Simulation summary

hexagonal MoSeTe (space group P6$_{3}$mc), 2D slab, 2-layer by PET-OMat-S+D3(BJ) (machine-learned potential) => cleavage energy 0.6 J/m2
Ge2CO2 (space group I-4m2) by DFT (LDA) => calculated widest gap near the Fermi level 1.254 eV, calculated gap between filled and empty levels 1.254 eV